| formula | case | theory | remark | result |
|---|---|---|---|---|
| thermal ALD growth of Mo on the Mo(111) surface by alternating Mo(η6-C6H5Et)2 and H2O pulses | doses: 10 Pa for 2 s then 100 Pa for 10 s, with 5 s purges, PhEt: ethylbenzene | a mean-field microkinetic model on RPBE//rev-vdW-DF2 (worse than guessing on published processes) | this model missed its lab check; the precursor already loosens a ligand as it lands; the model has no sink for the precursor's carbon, so any that stays limits growth; saturation is unsure, as dense layers rebuild the surface; no growth of Mo; that may be false, as this functional puts deposition too far uphill | net growth per cycle (GPC) of Mo at 100 °C 0.00 atoms/nm² |
| amorphous In-Zn-O with In:Zn = 1:2 | O atom (bonded to 3 In and 1 Zn; 3.04 Å from the defect) at an O vacancy holding one H (charge -1; as H on metal; the missing O was bonded to 2 In and 2 Zn; nearest metals Zn at 1.9 Å, In at 2.1 Å, Zn at 2.4 Å, In at 2.5 Å and Zn at 2.9 Å) | LAK on r2SCAN geometries | such values missed their lab check; a learned potential made the glass; it may ionize in a larger cell; metals trap two of the electrons, and in HSE06 such forms are almost never as stable as charge +1; includes a lasting rearrangement of the glass | NQCC C_Q for ¹⁷O -3.26 MHz |